Calculated properties

Task: estimate the r2SCAN result for an O vacancy near the interface of GeO2 on Ge(001) (2.1 Å into the amorphous GeO2 from interface 1, total charge 0, reaction: Ge-Ge + HF → Ge-F + H-Ge) (remark: one path at one site in one model; the reactants have a lower arrangement; only H's modes are counted; not checked against measurements).
Answer: ΔE_ZPE‡ (forward, H) -0.154 eV, zero-point vibrational energy (ZPVE) correction to the forward barrier height, deuterium case -0.109 eV, zero-point shift of the backward barrier, protium -0.106 eV, zero-point energy correction to the reverse barrier for deuterium -0.075 eV, zero-point energy contribution to ΔE of reaction, with hydrogen -0.047 eV and zero-point vibrational energy (ZPVE) correction to the energy of reaction, deuterium case -0.034 eV

Task: estimate the r2SCAN result for a Si dangling bond (backed by three Si, a centre of the Pb family) near the interface of SiO2 on Si0.75Ge0.25(110) coherently strained to Si (0.7 Å into the Si0.75Ge0.25 from interface 2, total charge 0, reaction: Si-H + HF → Si-F + H2) (remark: one path at one site in one model; an end point may not be fully relaxed; the products have a lower arrangement; only H's modes are counted; not checked against measurements).
Answer: ΔE_ZPE‡ (forward, H) -0.116 eV, zero-point vibrational energy (ZPVE) correction to the forward barrier height, deuterium case -0.082 eV, zero-point shift of the backward barrier, protium -0.060 eV, zero-point energy correction to the reverse barrier for deuterium -0.042 eV, zero-point energy contribution to ΔE of reaction, with hydrogen -0.057 eV and zero-point vibrational energy (ZPVE) correction to the energy of reaction, deuterium case -0.040 eV

Task: estimate the r2SCAN+rVV10 result for an S vacancy near the interface of amorphous HfO2 on one-layer MoS2 (1.5 Å into the monolayer MoS2 from interface 2, total charge 0, reaction: the S vacancy + H2 → 2 H on its cations) (remark: one path at one site in one model; a lower spin state wasn't relaxed; only H's modes are counted; not checked against measurements).
Answer: ΔE_ZPE‡ (forward, H) -0.036 eV, zero-point vibrational energy (ZPVE) correction to the forward barrier height, deuterium case -0.025 eV, zero-point shift of the backward barrier, protium -0.025 eV, zero-point energy correction to the reverse barrier for deuterium -0.018 eV, zero-point energy contribution to ΔE of reaction, with hydrogen -0.011 eV and zero-point vibrational energy (ZPVE) correction to the energy of reaction, deuterium case -0.007 eV

Q: What does r2SCAN give for near-interface Ge dangling bond (back bonds: 2 Ge, 1 O) in Al2O3 on Ge(001) (0.9 Å into the Ge from interface 1, the upper (001) face of Ge against Al2O3, total charge 0, reaction: Ge-H → bare Ge + H in a nearby bond) (remark: one path at one site in one model; the bonds that change differ from those named; only H's modes are counted; not checked against measurements)?
A: The ΔE_ZPE‡ (forward, H) is -0.064 eV, the zero-point vibrational energy (ZPVE) correction to the forward barrier height, deuterium case is -0.045 eV, the zero-point shift of the backward barrier, protium is -0.051 eV, the zero-point energy correction to the reverse barrier for deuterium is -0.036 eV, the zero-point energy contribution to ΔE of reaction, with hydrogen is -0.013 eV and the zero-point vibrational energy (ZPVE) correction to the energy of reaction, deuterium case is -0.009 eV.